{"compound": "thermal ALD of TiSi2 on Si/Ti-terminated C54-TiSi2(131) (axes a < b < c) from TiI4, then SiHCl3, then H2", "system": "doses: 10 Pa for 2 s then 100 Pa for 10 s then 100 Pa for 10 s, with 5 s purges", "method": "a mean-field microkinetic model on r2SCAN+rVV10//rev-vdW-DF2 (worse than guessing on published processes)", "remark": "this model missed its lab check; some by-products' volatility is assumed; no growth of TiSi2; that may be false, as this functional puts deposition too far uphill; not yet steady", "net growth per cycle (GPC) of Si at 300 °C [atoms/nm²]": 0.086, "net growth per cycle (GPC) of Ti at 300 °C [atoms/nm²]": 0.043}
{"compound": "thermal ALD of ZrSi2 on Si-terminated ZrSi2(021) (axes c < a < b) from Zr(CH3O)(MeCp)2(CH3), then Si3H8", "system": "doses: 10 Pa for 2 s then 100 Pa for 10 s, with 5 s purges", "method": "a mean-field microkinetic model on optB88-vdW//rev-vdW-DF2 (worse than guessing on published processes)", "remark": "this model missed its lab check; the model has no sink for the precursor's carbon, so any that stays limits growth; no growth of ZrSi2, with solid SiC favoured; that may be false, as this functional puts deposition too far uphill", "net growth per cycle (GPC) of Si at 400 °C [atoms/nm²]": 0.00, "net growth per cycle (GPC) of Zr at 400 °C [atoms/nm²]": 0.00}